DFT results

r2SCAN predicts that CdSe (P63/mmc) has an energy relative to wurtzite of 139.0 meV/atom. rev-vdW-DF2 gives BN (Fmm2) an energy relative to wurtzite of -14.21 meV/atom. r2SCAN gives rock-salt CdS (Fm-3m) (remark: doubtful: it includes the strain energy of another functional's geometry) an energy relative to wurtzite of 86.69 meV/atom. r2SCAN gives B3 OZn (remark: doubtful: it includes the strain energy of another functional's geometry) an energy relative to wurtzite of 9.65 meV/atom. PBE+D3 gives hexagonal CSi (P6_3/mmc) (remark: doubtful: it includes the strain energy of another functional's geometry) an energy relative to wurtzite of 783.8 meV/atom.